Simulation summary

Calculations on Mg4PtSi2 (11-20) (space group R-3m) (11.0 Å thick film) with r²SCAN yield a work function of 3.98 eV.
Calculations on the (110) surface of CaLaZn (space group I4mm) (10.2 Å film) with HSE yield a work function of 2.90 eV.
Calculations on AuNi3Sn3 (010) (space group Cm) (10.0 Å thick film) with r2SCAN+rVV10 yield a work function of 4.65 eV.
With r2SCAN+SOC, we obtain for TaWSi4 (110) (space group P4/mmm) (4.6 Å thick film) a work function of 4.42 eV.
Calculations on a (10-10) slab of YbAuSb (approximately 8 Å thick) with GGA-PBEsol yield a work function of 4.41 eV.
With r²SCAN, we obtain for a (110) slab of Pd5Sn (≈9-Å-thick layer, film plane {111} in the underlying cubic frame, outermost Pd exchanged for Pt) a work function of 5.37 eV.
With HSE, we obtain for LaNb2O6 (110) (space group C2/m) (11.0 Å thick film) a work function of 2.99 eV.
Calculations on a (001) slab of LaRhAl2 (≈11-Å-thick layer with the outermost Al substituted by Ga, indices in the ordered crystal's lattice basis) with HSE yield a work function of 3.99 eV.
With HISS, we obtain for a (110) slab of AuAg6Zn2 (slab thickness of about 11 Å, surface indexed in the ordered cell) a work function of 4.06 eV.
With BLYP, we obtain for the (110) surface of Hf2RuRh (space group P4/mmm) (6.8 Å film) a work function of 3.57 eV.
With HSE, we obtain for SrNi4In2 (101) (space group I4/mcm) (8.3 Å thick film) a work function of 3.35 eV.
Calculations on W4Mo4Cr (010) (space group Fmmm) (9.3 Å thick film) with GGA-PBEsol yield a work function of 4.39 eV.
With SCAN+rVV10, we obtain for Sc2SbS (001) (space group Pnma) (19.6 Å thick film) a work function of 2.58 eV.
With r²SCAN, we obtain for Sc3ZnAl2 (101) (space group P4/mmm) (12.5 Å thick film) a work function of 3.71 eV.
With r2SCAN+SOC, we obtain for La2Au6Al (11-20) (space group P-3m1) (12.5 Å thick film) a work function of 4.30 eV.
With r²SCAN, we obtain for the (311) surface of PtIn2 (space group Fm-3m) (5.8 Å film) a work function of 4.36 eV.